Computed values

hexagonal strontium nickelate in P6₃/mmc was studied in r2SCAN+U, where its distance to the next valence band equals 0.26 eV.
3R β-copper(I) thiocyanate in R3m was studied in r2SCAN meta-GGA, where its distance to the next valence band equals 0.00 eV.
Within r2SCAN meta-GGA, Rb2Pd3HfS6 in Fmmm is found to have a distance to the next valence band of 0.09 eV.
Within r2SCAN meta-GGA, In₂BaSi₃O₁₀ in P2₁/m is found to have a distance to the next valence band of 0.00 eV.